DFT results

| crystal | space group | case | method | result |
|---|---|---|---|---|
| strontium stannate | R-3, no. 148 | - | PBEsol | lowest optical phonon at the zone centre (negative if imaginary) 131.1 cm⁻¹; mean electronic relative permittivity 3.863; long-wavelength refractive index (mean over directions) 1.966; birefringence (extraordinary less ordinary index) -0.093 |
| HfScN2 | P4/nmm, no. 129 | - | PBE | lowest optical phonon at the zone centre (negative if imaginary) 117.6 cm⁻¹ |
| ordered Sc0.5In0.5N | P4/mmm, no. 123 | +3.38% shear strain between [100] and [001] | PBEsol | lowest optical phonon at the zone centre (negative if imaginary) 148.1 cm⁻¹ |
| Rb2Ge2Cl3I3 | Pmmm | - | PET-OMat-S (machine-learned potential) | lowest optical phonon at the zone centre (negative if imaginary) -167.7 cm⁻¹ |
| KNi2Se2 | I4/mmm, no. 139 | -1% biaxial strain in the (001) plane | PBEsol | lowest optical phonon at the zone centre (negative if imaginary) 60.99 cm⁻¹ |
| gallium triiodide | - | free-standing 2D crystal | PET-OMAD-S (machine-learned potential) | lowest optical phonon at the zone centre (negative if imaginary) 42.60 cm⁻¹ |
| Ga2AlSbAs2 | P3m1 | - | PBE | lowest optical phonon at the zone centre (negative if imaginary) 48.33 cm⁻¹ |
| cubic perovskite silver niobium oxide | - | - | PBEsol | lowest optical phonon at the zone centre (negative if imaginary) -180.1 cm⁻¹ |